Calculated properties

- orthorhombic Ti2MoGe6 (C222), substitutional niobium impurity at the titanium site (NbTi), 1 in 8: DFT-r2SCAN lattice constant a 4.895 Å, lattice constant b 8.501 Å, lattice constant c 6.711 Å, mean distance from the doped site to its 10 nearest neighbours 2.777 Å, change in volume per atom 0.264 %
- monoclinic Pd2InSb (P21/c): DFT-r2SCAN lattice constant a 7.892 Å, lattice constant b 6.377 Å, lattice constant c 6.209 Å, density 9.553 g/cm³, mean distance to the nearest neighbour 2.667 Å, β of the conventional cell 90.12 °